First-principles data

InSb3S6 [R3m, No. 160]
functional: vdW-DF-C09
hole mass (harmonic mean over directions): 0.739 m_e

WGeO4 [Cmmm, No. 65]
functional: PET-MAD-S 1.6 (machine-learned potential)
volume: 10.2 Å³ per atom

LiCd3 [Pm-3m]
functional: PET-OMat-S (machine-learned potential)
formation energy: -0.18 eV per atom

Pt2Se3Te [P-3m1], +2% biaxial strain in the (0001) plane
functional: LDA
density of states within about 0.4 eV of the Fermi level: 0.329 states/eV per atom

L12 YPt3 [Pm-3m]
functional: r2SCAN+rVV10
density of states within about 0.2 eV of the Fermi level: 0.638 states/eV per atom
mean Fermi velocity: 4.327 10⁵ m/s

delafossite copper aluminum oxide [R-3m, No. 166]
functional: PBE
theoretical band gap: 1.77 eV

KScHf2O6 [Amm2, No. 38]
functional: SevenNet-0 (machine-learned potential)
remark: without LO-TO splitting
highest zone-center phonon frequency: 787 cm⁻¹

Gd3CeO4 [Amm2, No. 38], under 15 GPa pressure
functional: HSEsol
theoretical band gap: 0.00 eV

Pt2Ge [P63/mmc]
functional: LDA
remark: doubtful: it includes the strain energy of another functional's geometry
formation energy: -0.19 eV per atom

CoNi2Cu [P-6m2, No. 187]
functional: r2SCAN
density of states within about 0.2 eV of the Fermi level: 0.972 states/eV per atom
mean Fermi velocity: 3.540 10⁵ m/s
spin polarisation near the Fermi level: -70.58 %
largest spin moment on one atom: 1.987 μB

Fe5Co2Pt2Ni [P4/mmm, No. 123]
functional: SevenNet-l3i5 (machine-learned potential)
remark: doubtful: it relaxed to a cell whose proportions differ from the given one's by over 8%; without LO-TO splitting
highest zone-center phonon frequency: 362 cm⁻¹

TiSeTe, sheet
functional: PBEsol
density of states within about 0.2 eV of the Fermi level: 0.449 states/eV per atom
mean in-plane Young's modulus of the sheet: 49.94 N/m